First-principles data

a-Ga-Zn-O (cation ratio Ga:Zn = 5:1), Ga atom (bonded to 4 O at 1.84 to 1.90 Å), undefected host, quenched structure no. 5
functional: LAK on r2SCAN geometries
remark: such values missed their lab check; a learned potential made the glass
⁷¹Ga QCC (C_Q): 20.9 MHz

third transition state in the aqueous cleavage of the Ge-Ge bond of Ge(OH)F2-GeH3 (a cluster model of germanium) by F⁻, 3 further explicit waters, etchant at 1 mol/L, associative path; at this point: 2 H transfers
functional: B3LYP-D4/C-PCM
distance between the central Ge and the leaving Ge: 4.884 Å
unsigned wavenumber of the imaginary mode: 610 cm^-1

beta-gallium oxide, (S_O + S_O) complex, charge +1, spin 1/2, on the O site with 3 Ga at a mean 1.91 Å and the O site with 3 Ga at a mean 1.91 Å, about Ci symmetry, nucleus: Ga with 3 O at 1.81 to 1.83 Å and 1 S at 2.22 Å, 2.22 Å from the atom with the most spin, mean of 2 alike
functional: HSE06
remark: this charge is never the stable one; the isotropic part lacks core polarization
A_iso(⁶⁹Ga): -27.2 MHz
dipolar hyperfine coupling T(⁶⁹Ga) (A∥ = A_iso + 2T): -1.34 MHz

gallium nitride, (Mn_Ga + F_N) complex, energetically preferred configuration in each charge state
functional: r2SCAN
remark: not checked against measurements
(2+/+) defect level above the top of the valence band: 0.54 eV
d(ET − EV)/dp, +2/+1 level: 5 meV/GPa
pressure coefficient of EC − ε(+2/+1): 31 meV/GPa

non-crystalline In–Ga–Zn oxide with [In]:[Ga]:[Zn] = 4:1:1, Zn atom (bonded to 4 O at 1.97 to 2.06 Å), undefected host, quenched structure no. 6
functional: LAK on r2SCAN geometries
remark: such values missed their lab check; a learned potential made the glass
C_Q(⁶⁷Zn): 16.9 MHz

6-atom tin cluster supported on monolayer SnS2 in the 1T phase, lowest total energy among the structures sampled, no cluster-surface reaction
functional: rev-vdW-DF2
remark: the same calculation in r2SCAN+rVV10 missed its lab check; the program warned about an electronic state
mean adsorption energy per atom relative to free atoms (positive = exothermic): 2.97 eV

CoSi2(111) (bare, Si-Co-Si termination), I atom (in HfI3; bonded to Hf, and to Si of the surface; one of 2 alike) of reacted HfI4 (split into HfI3 (on Co and Si) and I (on Co and Si)), surface concentration Γ = 0.91 nm⁻²
functional: RPBE ΔSCF on r2SCAN+rVV10 geometries
remark: its lab check passed, but had no case like this; other products may be lower
I 3d5/2 binding energy (referenced to the Fermi level, calibrated to one measured line): 619.30 eV

amorphous Ga-Zn oxide (Ga:Zn = 2:1), O atom (of a hydroxyl; neighbours Zn at 1.98 Å (which has 3 O), Zn at 2.00 Å (4 O); H at 0.977 Å; 0.98 Å from the defect) at interstitial H (charge -1; as a hydroxyl; nearest metals Zn at 2.2 Å, Zn at 2.5 Å, Ga at 2.5 Å, Ga at 2.7 Å and Ga at 2.7 Å)
functional: HSE06 on r2SCAN geometries
remark: such values missed their lab check; a learned potential made the glass; the structure isn't a minimum in HSE06; metals trap two of the electrons; includes a lasting rearrangement of the glass
NQCC C_Q for ¹⁷O: -5.97 MHz
electric field gradient asymmetry parameter: 0.58

gaseous Cr(CO)5(NCMe), name: (acetonitrile)pentacarbonylchromium
functional: binary-encounter-Bethe (BEB) theory on Hartree-Fock orbitals with an ωB97M-V threshold
remark: not checked against measurements; its ionization threshold is unsure
maximum total ionisation cross section by electron impact: 22.9 Å²
electron energy at the ionization cross section maximum: 94 eV

Cl-terminated Si(100)-(2×1), one Cl per dimer atom, etch step (*Si)2(*SiCl)SiCl + Cl(g) → (*Si)2SiCl2 + *SiCl• (Cl• breaking the Si-Si dimer bond; biaxially strained by -2%), 1.14 nm² slab cell
functional: r2SCAN+rVV10
product-state length of the new Si-Cl bond: 2.07 Å

zinc blende Si0.5Ge0.5, Co_Si center, an ordered alloy, charge -1, spin 1, about Cs symmetry, nucleus: Co with 4 Ge at 2.36 to 2.41 Å, part of the defect and with the most spin
functional: PBEsol on HSE06 geometries
net unpaired spin inside the atomic Voronoi polyhedron: 1.355 electrons

a-Ga-Zn-O (cation ratio Ga:Zn = 1:1), O atom (bonded to 2 Ga and 1 Zn; 2.90 Å from the defect) at an O vacancy holding one H (charge +1; as H on metal; the missing O was bonded to 3 Ga; nearest metals Ga at 1.9 Å, Ga at 2.4 Å, Ga at 2.8 Å, Zn at 2.9 Å and Zn at 3.4 Å)
functional: LAK on r2SCAN geometries
remark: such values missed their lab check; a learned potential made the glass
NQCC C_Q for ¹⁷O: 4.38 MHz

gaseous AcOH, name: acetic acid
functional: binary-encounter-Bethe (BEB) theory on G0W0 levels//ωB97X-D3(BJ)
remark: not checked against measurements
electron-impact total ionization cross section (TICS) at 12 eV: 0.0621 Å²
electron-impact total ionization cross section (TICS) at 15 eV: 0.464 Å²
electron-impact total ionization cross section (TICS) at 20 eV: 1.95 Å²
electron-impact total ionization cross section (TICS) at 30 eV: 4.55 Å²
electron-impact total ionization cross section (TICS) at 50 eV: 7.08 Å²
electron-impact total ionization cross section (TICS) at 70 eV: 7.88 Å²

gaseous FeCpH(CO), name: carbonyl(cyclopentadienyl)hydridoiron
functional: G0W0@ωB97X-D3(BJ)//ωB97X-D3(BJ)
remark: not checked against measurements
electron binding energy of occupied level 7, numbered downward from the highest with degenerate levels taken together: 9.5 eV
electron binding energy of occupied level 8, numbered downward from the highest with degenerate levels taken together: 9.8 eV
electron binding energy of occupied level 9, numbered downward from the highest with degenerate levels taken together: 10.2 eV
electron binding energy of occupied level 10, numbered downward from the highest with degenerate levels taken together: 10.8 eV
electron binding energy of occupied level 11, numbered downward from the highest with degenerate levels taken together: 13.5 eV
electron binding energy of occupied level 12, numbered downward from the highest with degenerate levels taken together: 13.9 eV

reaction HfCp2N* → HfCpN* + (Cp)* on Hf/N-terminated HfN(100)
functional: RPBE//rev-vdW-DF2
remark: this method puts whole depositions too far uphill; an adsorbate's ring lies on the surface, and has nearly left its metal
ΔE of reaction with adsorbates at infinite separation: -0.19 eV

ordered Hf0.5Zr0.5O2 (space group Pc, no. 7), (Y_Hf + Sr_Hf) complex, polar orthorhombic phase, Hf and Zr in alternate (001) planes, charge 0, spin 1/2, about C1 symmetry, nucleus: O with 2 Zr at 2.07 to 2.08 Å, 1 Y at 2.25 Å and 1 Sr at 2.86 Å, 2.63 Å from the atom with the most spin
functional: HSE06
remark: a lower, rearranged state exists
¹⁷O A_iso: -11.0 MHz
¹⁷O dipolar hyperfine coupling T (A∥ = a_iso + 2T): -8.86 MHz
¹⁷O quadrupole coupling constant: 0.99 MHz
asymmetry parameter η: 0.55
net unpaired spin inside the atomic Voronoi polyhedron: 0.050 electrons
s-orbital spin population in the atom's PAW sphere: 0.002 electrons